At the DFT (PBEsol) level, As on the S site (As_S) (4-fold site) in orthorhombic TlGaTi2S6 (Pmm2) (8.33% As-doped) shows a calculated E_LUMO − E_HOMO of 0.000 eV. At the PBE+D3(BJ) level, Sb on the Se site (Sb_Se) (site 3 of 4) in trigonal InGa3Se4 (P3m1) (biaxial ε_∥ = -1% on (0001), 25% Sb) shows a calculated E_LUMO − E_HOMO of 0.000 eV. At the DFT (PBE) level, trigonal Cd2SeTe (P3m1) shows a calculated E_LUMO − E_HOMO of 0.125 eV. According to DFT (PBE), a neutral vacancy on the Si sublattice (V_Si) (site 3 of 10) in triclinic GeCSi10 (P1) (supercell of 36 atoms) has a calculated E_LUMO − E_HOMO of 0.000 eV. According to DFT-LDA, neutral antisite In on the Ga sublattice (In_Ga) (site 2 of 2) in orthorhombic InGa2AlSb4 (Pmm2) (supercell of 32 atoms) has a calculated E_LUMO − E_HOMO of 0.117 eV. At the DFT (PBEsol) level, a neutral vacancy on the P sublattice (V_P) in tetragonal Ga3P2Sb (I-4m2) (supercell of 30 atoms) shows a calculated E_LUMO − E_HOMO of 0.000 eV. According to DFT (PBE), a neutral vacancy on the Au sublattice (V_Au) (site 1 of 2) in triclinic Au2BiSbTe4 (P1) (supercell of 32 atoms) has a calculated E_LUMO − E_HOMO of 0.000 eV. According to AM05, trigonal SnGe15 (P3m1) has a calculated E_LUMO − E_HOMO of 0.000 eV.